DFT results

According to r²SCAN, Au5LaSi2 (space group #71) has a nearest-neighbour bond length d(Au–Si) of 2.40 angstrom and a nearest-neighbour bond length d(La–Si) of 3.34 angstrom.

At the r2SCAN+rVV10 level, C13H20BrNO4 (space group #2) shows a nearest-neighbour bond length d(H–O) of 0.98 angstrom, a nearest-neighbour bond length d(C–H) of 1.08 angstrom, a nearest-neighbour bond length d(C–O) of 1.21 angstrom, a nearest-neighbour bond length d(C–N) of 1.39 angstrom and a nearest-neighbour bond length d(C–Br) of 1.98 angstrom.